Simulation summary

tetragonal MgPd₅Te (space group P4/mmm, no. 123)
functional: DFT-PBEsol
heat of formation: -0.46 eV per atom

LaPtGeN (space group P4/nmm)
functional: DFT (r2SCAN)
heat of formation: -1.06 eV per atom